Simulation summary

Calculations on the (010) face of Pd₅Au₂O₈ (palladium gold oxide) (space group P2₁/c) with r2SCAN yield a surface energy σ of 1.27 J/m2.
With r2SCAN, we obtain for the (101) face of SnP (tin phosphide) (space group I4mm) a surface energy σ of 0.35 J/m2.
With r2SCAN, we obtain for the (100) surface of CuAlGeSiAs4 (space group I-4) a surface energy σ of 0.87 J/m2.
Calculations on the (01-11) face of NbC₆ (niobium carbide) (space group R-3m) with r2SCAN (remark: perhaps lowered by a distortion) yield a surface energy σ of 0.66 J/m2.
Calculations on the (20-1) face of Ca-Sm-Rh compound Ca₅Sm₂Rh (space group C2/m) with PBEsol yield a surface energy σ of 0.53 J/m2.
Calculations on a (102)-oriented CsNbO₂F₂ surface (space group Pc) with PBEsol yield a surface energy σ of 0.48 J/m2.
Calculations on a (100)-oriented ordered CdSb₀.₅As₀.₅ surface (space group Pca2₁) with r2SCAN+rVV10 yield a surface energy σ of 0.57 J/m2.
Calculations on the (001) face of Bi₂NiO₄ (bismuth nickel oxide) (space group P4/ncc) (no spin) with r2SCAN+U yield a surface energy σ of 0.52 J/m2.
Calculations on the (110) face of LiPtRhO₄ (lithium platinum rhodium oxide) (space group Imma) with r2SCAN yield a surface energy σ of 1.55 J/m2.
Calculations on the (01-12) surface of Ni11GaGe4Si2O24 (space group P-3m1) with r2SCAN yield a surface energy σ of 1.23 J/m2.
With r2SCAN, we obtain for a (102)-oriented Cu₂SCl surface (space group P-4m2) a surface energy σ of 0.37 J/m2.
Calculations on the (40-1) surface of Sc6O4Se5 (space group C2/m) with r2SCAN+rVV10 yield a surface energy σ of 0.73 J/m2.